Task: estimate the ωB97X-D3(BJ) result for gaseous GePhCl3⁺ (doublet, cation of: trichloro(phenyl)germane).
Answer: central atom–ligand distance d(Ge–C) 1.959 Å, central atom–ligand distance d(Ge–Cl) 2.104 Å, min ∠C-Ge-Cl 107 degrees, largest carbon–germanium–chlorine bond angle 108 degrees, smallest angle subtended at germanium by two bonded chlorine atoms 110 degrees and maximum Cl-Ge-Cl angle 112 degrees

Q: What does r²SCAN+rVV10 give for aluminum-doped ZrO2, monoclinic P21/c polymorph, 6.25% cation-site substitution, 1.56% of O sites vacant as compensation (on a (001) polar-phase template at +3% epitaxial strain, in its own energetically favored orientation, one Zr30Al2O63 quasirandom configuration) (remark: not checked against measurements)?
A: The average low-frequency dielectric constant at constant strain is 19.4, the out-of-plane static dielectric constant at constant strain, long and twofold axes lying in the film plane is 21.2, the average ion-clamped dielectric constant ε∞ is 4.73, the smallest principal component of the clamped static dielectric tensor is 16.6, the middle principal static relative permittivity at fixed strain is 19.9 and the largest principal static relative permittivity ε^S is 21.6.

Task: estimate the DD-PBE0 on HSE06 geometries result for In on Si's site next to interstitial Fe in diamond cubic Si (Fd-3m) (charge +1, spin 2, about Cs symmetry, nucleus: Si with 4 Si at 2.36 Å, 5.93 Å from the atom with the most spin, mean of 2 alike).
Answer: spin density integrated over the atom's Voronoi cell 0.022 electrons

Q: What does HSE06-D3(BJ)//r²SCAN+rVV10 give for the reaction In* + 3 HCl(g) + 2 pyridine(g) → In vacancy holding 3 H + InCl3(py)2(g) (py = pyridine) at a top In atom (originally bonded to 5 O) on clean bixbyite In2O3(111) (1.78 nm² supercell) (remark: not checked against measurements)?
A: The energy change of the overall reaction per etched atom is -3.72 eV.

Q: What does r²SCAN+rVV10 give for a 180° domain wall on (10-10) in wurtzite-type ZnO containing an O vacancy (IDB* boundary (zigzag), defect carrying charge +2, sheet density of one defect per 201 Å², wall translated with a flat profile) (remark: not checked against measurements; uncorrected for its images' field, which can attract the wall)?
A: The activation energy of the single wall step that crosses the defect, taken in the easier direction is 2.110 eV, the domain-wall step barrier through the defect, harder direction is 2.592 eV, the largest overall uphill energy for the domain wall to get past the defect, easier of the two directions is 3.238 eV and the overall activation energy for the domain wall to cross the defect, harder direction is 3.242 eV.

Task: estimate the r²SCAN ΔSCF on r²SCAN+rVV10 geometries result for a C atom (in a molecule with no bond to the surface; bonded to 3 H and C) of intact adsorbed EtCOOH on α-cristobalite SiO2(101) with 4.9 single silanols per nm² (coverage 0.61 per nm²) (remark: not checked against measurements).
Answer: core-level C 1s binding-energy shift (relative to C bonded to 3 H and C in gaseous EtCOOH) -0.31 eV, initial-state part of the C 1s shift (relative to C bonded to 3 H and C in gaseous EtCOOH) 0.47 eV and final-state (screening) part of the C 1s shift (relative to C bonded to 3 H and C in gaseous EtCOOH) -0.78 eV

Task: estimate the LAK on r²SCAN geometries result for a Ga atom (bonded to 5 O; 3.89 Å from the defect) at an O vacancy holding one H (charge -1; as H on metal; the missing O was bonded to 1 In and 3 Zn; nearest metals In at 1.4 Å, Zn at 2.2 Å, Zn at 2.4 Å, Zn at 3.0 Å and In at 3.2 Å) in InGaZnO4 (amorphous) (remark: such values missed their lab check; a learned potential made the glass; metals trap two of the electrons, and in HSE06 such forms are almost never as stable as charge +1; includes a lasting rearrangement of the glass).
Answer: ⁷¹Ga quadrupole coupling constant (C_Q) 9.9 MHz

Task: estimate the B2GP-PLYP-D3(BJ)//ωB97X-D3(BJ) result for the gas-phase dissociative electron attachment e⁻ + Se(SiMe3) → Se + SiMe3⁻ (remark: not checked against measurements).
Answer: thermochemical onset at 0 K 2.65 eV

Q: What does RPBE//PBE0-D3(BJ) give for the gas-phase reaction Al(iPr-amd)Cl2 → AlHCl2 + CH3CH(CH3)NC(CH3)NC(CH3)CH3 (iPr-amd: N,N'-diisopropylacetamidinate) (remark: not checked against measurements)?
A: The 298 K enthalpy of reaction is 241.3 kJ/mol.

Q: What does r2SCAN give for the Ar_i defect in ferroelectric orthorhombic hafnium(IV) oxide?
A: The argon Bader net charge at a total defect charge of +4 is -0.01 e, the argon Bader net charge at a total defect charge of 0 is -0.04 e, the argon Bader net charge at a total defect charge of -1 is -0.05 e and the argon Bader net charge at a total defect charge of -2 is -0.05 e.

Q: What does r²SCAN+rVV10//rev-vdW-DF2 give for the reaction Mo(Cp)* → Mo(cyclo[CCHCHCHCH])* + H* on Mo(110) (remark: the same calculation in rev-vdW-DF2 missed its lab check; the barrier may be too low, as DFT didn't follow the whole path)?
A: The activation energy (Ea) relative to the adsorbed reactant state is 0.75 eV.

Q: What does HSE06 give for polar orthorhombic (Pca21) ZrO2 with Fe on 18.8% of the cation sites and compensating vacancies on 4.69% of the O sites (stress-free, one quasi-random Zr26Fe6O61 cell) (remark: not checked against measurements)?
A: The average ion-clamped dielectric constant ε∞ is 4.72.